First-principles data

Task: estimate the HSE06 hybrid DFT result for ZnIn2SnN4 in P-42m.
Answer: calculated smallest valence-to-conduction band separation at the same k-point 0.78 eV